Calculated properties

| crystal | symmetry | method | result |
|---|---|---|---|
| SrFe2(PO4)2·2H2O | C2/m | r2SCAN+U | electron effective mass m* 33.00 m0 |
| SrAuZn2Al | Imm2 | DFT-r2SCAN | ħω_p 5.58 eV; root-mean-square Fermi velocity 7.15 ×10⁵ m/s; ρ_0 × λ 12.1 ×10⁻¹⁶ Ω m²; lowest free-carrier plasma energy 4.83 eV; ħω_p (max) 6.06 eV; ρλ along the most favorable axis 10.3 ×10⁻¹⁶ Ω m² |
| ZrFe3Si2 | C2/m | DFT-r2SCAN | Fermi-level density of states 0.40 per eV per atom |
| ThBrF3 | Pnma | r2SCAN + SOC | electronic band gap at the r2SCAN+SOC level 3.85 eV |
| Cu3 La2 Pd2 | C2/m | DFT-r2SCAN | unscreened free-carrier plasma energy ħω_p 3.92 eV; minimum principal-axis bare plasma energy ħω_p,min 2.55 eV; energy of the lowest plasmon mode 9.21 eV; plasmonic figure of merit −ε′/ε″ at 633 nm 0.35; solar absorptance α_s (opaque) 41 %; luminous transmittance T_lum for a 10 nm thin film 33 % |
| double perovskite Sm2MgIrO6 | - | DFT-r2SCAN | total magnetic moment without the 4f contribution 0.00 μB per formula unit |
| Ca2 In1 O1 Y1 | P4/mmm | DFT-r2SCAN | wavelength of the reflectance dip 400 nm; minimum reflectance of the dip 38 % |
| Ir1 Si1 V6 | Pm-3 | DFT-r2SCAN | interband ε_2 at 0.5 eV 101; interband ε_2 at 0.75 eV 49; interband ε_2 at 1 eV 53; interband ε_2 at 1.25 eV 58; interband ε_2 at 1.5 eV 56; interband ε_2 at 2 eV 33 |
| C26H37ClO6SSi | P1 | r2SCAN+rVV10 | volume per atom 9.1 A^3/atom |
| Al1 P1 Se4 | C2/c | r2SCAN+rVV10 | EFG V_zz (Al) -0.70 ×10²¹ V/m²; EFG asymmetry (Al) 0.68; magnitude of the Al quadrupole coupling constant 2.46 MHz; highest zero-field quadrupole resonance frequency of the Al nuclei 0.688 MHz; EFG V_zz (P) 0.59 ×10²¹ V/m²; EFG asymmetry (P) 0.28 |
| B1 Mn1 Si1 | P21/m | DFT-HSE06 | calculated E_g 0.00 eV |
| Ga1 Hf1 W1 | Pmmn | DFT-r2SCAN | wavelength of the reflectance dip 580 nm; minimum reflectance of the dip 48 % |